According to RPBE//rev-vdW-DF2, the reaction AlI3* → AlI2* + I* on Al/Cu-terminated η2-CuAl(001) (axes b < c < a) (remark: this method puts whole depositions too far uphill) has a reaction energy (each species adsorbed separately) of 0.00 eV.
According to optB88-vdW//rev-vdW-DF2, Co(CH3C(O)CC(CH3)O)(acac)* → Co(acac)* + CH3C(O)CC(CH3)O* on the Co/Si-terminated CoSi2(110) surface (acac: acetylacetonate) (remark: this method puts whole depositions too far uphill; the surface itself rearranges) has a reaction energy (each species adsorbed separately) of -1.91 eV.